Computed values

| formula | symmetry | method | remark | heat of formation [eV per atom] |
|---|---|---|---|---|
| Al2CO | R-3m | MS0 | - | -1.4 |
| Ga2GeTe4 | C2/m | r²SCAN | doubtful: it includes the strain energy of another functional's geometry | -0.2 |
| BiNb5 | Cmmm | HSE06 | - | 0.0 |
| GeO4Sr2 | Fddd | r2SCAN+D3(BJ)-ATM | - | -2.8 |
| Pd2AuZn3 | P4/mmm | r²SCAN | - | -0.5 |
| Mg2SeTe | I-42d | revTPSS | doubtful: it includes the strain energy of another functional's geometry | -1.1 |
| Ti3VRu4 | Im-3m | r2SCAN-L | doubtful: it includes the strain energy of another functional's geometry | -0.6 |
| GeInSb | Cm | PBEsol | - | 0.1 |